First-principles data

We ran r2SCAN+rVV10 on the etch step (*O)SiF3 + HF(g) + NH3(g) → *OH + NH3(g) + SiF4(g) (HF breaking the last Si-O back bond, with NH3 as the proton's relay; once the site has reacted with 2 HF) on α-quartz SiO2(10-10) with 7.6 vicinal silanols per nm² (1.31 nm² cell) and found that its newly formed O–H bond distance in the product state is 0.96 Å.

We ran rev-vdW-DF2 on the reaction Ru(CO)2* → Ru(CO)* + CO* on Ru/Si-terminated CsCl-type RuSi(110) precovered with 8.2 SiCl per nm² (supercell area of 0.97 nm²) (remark: this method missed its lab check on clean surfaces' barriers; the surface itself rearranges; the layer rearranges into a higher form than its reference, and a lower one may exist; the layer has a lower arrangement that the search missed; the barrier may be too high, as the path starts above the reactants' lowest state; the search may have missed a lower arrangement of the layer; the layer is metastable; no saddle was found on the path) and found that its ΔE_max of the proposed path vs. adsorbed reactant is 0.73 eV.

When diffusion of subsurface N toward the Al-terminated θ-CuAl2(001) surface (5.5 nitrogen adatoms per square nanometer (4 per cell), all left on the surface but the most weakly bound, which reaches its best buried site no deeper than 2.15 Å from its best site 2.15 to 5 Å down) is calculated with BEEF-vdW on rescaled rev-vdW-DF2 geometries (remark: not checked against measurements), the overall ΔE‡ (no ZPE correction) is 1.05 eV.

We ran harmonic transition-state theory on optB88-vdW//rev-vdW-DF2 on the reaction TaI5* → TaI4* + I* on Si-terminated TaSi2(10-12) precovered with 3.9 N(CH3)2 per nm² (1.53 nm² cell) (remark: the same calculation in rev-vdW-DF2 missed its lab check on clean surfaces' barriers; an adsorbed state may be short-lived; it may split as it lands; the surface itself rearranges; may be too fast, as any rise to the separated fragments isn't counted) and found that its lg(k_fwd/s⁻¹) at 200 °C is 7.3, its lg(k_fwd/s⁻¹) at 300 °C is 8.3 and its lg(k_fwd/s⁻¹) at 400 °C is 8.9.

We ran DFT-r2SCAN on a Zn atom (with a share of the trapped electrons; neighbours O at 1.98, 2.04 and 2.23 Å; nearest metal Zn at 2.34 Å; 4.12 Å from the defect) at interstitial H (charge -1; as a hydroxyl; nearest metals Zn at 2.2 Å, Zn at 2.4 Å, Zn at 2.4 Å, Zn at 2.4 Å and Zn at 2.7 Å) in a-GaZnO (Ga:Zn = 1:2) (remark: not checked against measurements; a learned potential made the glass; metals trap two of the electrons, and in HSE06 such forms are almost never as stable as charge +1; includes a lasting rearrangement of the glass; without the cell's charged background, about 0.2 eV higher per unit of positive charge; with the core hole its sign may differ) and found that its initial-state contribution to the Zn 1s binding energy shift from the average over Zn atoms in the defect-free film is 0.26 eV and its Zn 1s BE shift (initial state only, same atom, defective minus pristine) is 0.30 eV.

We ran RPBE//r2SCAN+rVV10 on the etch step *Ga + *SbH2 + HCl(g) → *Ga-Cl + SbH3(g) (HCl turning SbH2 into SbH3; once the site has reacted with 2 HCl) on clean GaSb(110) surface (cell area 1.58 nm²) (remark: not checked against measurements; a better way to the gas may need less) and found that its energy required to desorb the volatile reaction product is -0.29 eV.

We ran HISS on one Cl atom replacing one O atom in amorphous In-Ga-Zn oxide (In:Ga:Zn atomic ratio 1:1:4) (O site originally coordinated by two Zn at 1.91 and 1.92 Å and one In at 2.08 Å) (remark: a learned potential made the glass; not checked against measurements; one site in one model; one of its charges may have a lower form; includes a lasting rearrangement of the glass) and found that its E_CBM - E(+/−) is -0.65 eV.

We ran DFT-PBEsol on a 5-atom Mg cluster on hydroxylated monoclinic HfO2(-111), with 2.3 terminal OH and 2.3 bridging OH per nm² (lowest form found, unreacted with the surface) (remark: the same calculation in r2SCAN+rVV10 missed its lab check) and found that its energy released per atom when isolated adatoms aggregate into the cluster (positive if exothermic) is 0.36 eV, its ΔE per atom relative to bulk metal is 0.70 eV, its binding energy per atom relative to free atoms (positive = bound) is 1.01 eV and its ΔE of fission into supported clusters of size 3 and 2 is 0.47 eV.

We ran rev-vdW-DF2 on CH2C(C)CH2* on Al-terminated D0₂₃ (tI16) ZrAl3(110) and found that its net adsorbate charge (Bader partitioning of the electron density) is -2.74 e, its adsorbate-induced work function change, one adsorbate per 1.47 nm² is -0.03 eV and its highest harmonic wavenumber of the adsorbate is 3023 1/cm.

We ran DFT-HSE06 on interstitial platinum (Pt_i) in ordered In0.5Al0.5P (P-4m2, No. 115) (remark: a lower state may be missing; this method missed its lab check on levels) and found that its zero-phonon line energy E_ZPL for capture of an electron by the defect with charge +1 is 1.79 eV, its reorganisation energy λ for electron capture by a centre of charge +1 is 0.41 eV, its mean phonon energy E_ph for capture of an electron by the +1 charge state is 25 meV, its lower bound on the Huang–Rhys factor S for electron capture in charge state +1 is 16.3, its classical ΔE_b for nonradiative electron capture at charge +1 is 1.18 eV and its PL peak position for radiative electron capture by the +1 charge state is 1.38 eV.

We ran DFT-r2SCAN on platinum on the silicon site near the Si3N4/silicon(001) interface (in the silicon, 3.9 Å away from interface 1) (remark: one site in one model) and found that its Fermi energy relative to the Si VBM at which charge states 0 and -1 are equally stable is 0.69 eV.

We ran DFT-r2SCAN on an In atom (bonded to 5 O; 3.98 Å from the defect) at an O vacancy (charge 0; the missing O was bonded to 1 In and 3 Zn; nearest metals In at 1.9 Å, Zn at 2.0 Å, Zn at 2.3 Å, Zn at 2.4 Å and In at 2.9 Å) in a-InZnO (In:Zn = 1:1) (remark: not checked against measurements; a learned potential made the glass; it may ionize in a larger cell; with the core hole its sign may differ) and found that its initial-state contribution to the In 1s binding energy shift from the average over In atoms in the defect-free film is 0.03 eV and its In 1s BE shift (initial state only, same atom, defective minus pristine) is -0.11 eV.

We ran LAK on r2SCAN geometries on InAlP2 (P-4m2) with C on 1.56% of the P sites (3.4×10²⁰ cm⁻³) (ordered alloy, periodic array of neutral dopants, at the undoped r2SCAN lattice, no spin-orbit coupling) (remark: the same calculation in HSE06 missed its lab check) and found that its optical effective mass along c of the undoped host in the rigid-band approximation at the same hole concentration is 0.749 m₀ and its optical effective mass in the plane normal to c of the pure host with the Fermi level rigidly shifted to give the same hole density is 0.591 m₀.

When the splitting of surface-bound SiClI2 into surface-bound SiI2 and one chlorine adatom on the nickel/silicon-terminated (010) face of NiSi (b the shortest axis, c the longest) is calculated with RPBE//rev-vdW-DF2, the E_a from the adsorbed reactant is 0.38 eV.

We ran PBEsol on HSE06 geometries on the vacancy-germanium pair (V_N–Ge_Al) in 2H-AlN (charge -3, spin 1/2, about Cs symmetry, nucleus: N with 3 Al at 1.79 to 1.81 Å, 2.72 Å from the atom with the most spin, mean of 2 alike) and found that its ¹⁴N Fermi contact hyperfine constant is 19.6 MHz, its nitrogen-14 anisotropic hyperfine parameter (A∥ − a)/2 is 4.71 MHz, its e²Qq/h (¹⁴N) is 0.23 MHz and its net unpaired spin inside the atomic Voronoi polyhedron is 0.101 electrons.

When the gas-phase ligand exchange Ru(CH3)2Cl2 + Al(CH3)3 → Ru(CH3)3Cl + Al(CH3)2Cl is calculated with ωB97M-V//ωB97X-D3(BJ), the Eckart tunnelling correction κ (triplet path, highest transition state, 100 °C) is 1, the Eckart tunnelling correction κ (triplet path, highest transition state, 200 °C) is 1, the Eckart tunnelling correction κ (triplet path, highest transition state, 300 °C) is 1 and the Eckart tunnelling correction κ (triplet path, highest transition state, 400 °C) is 1.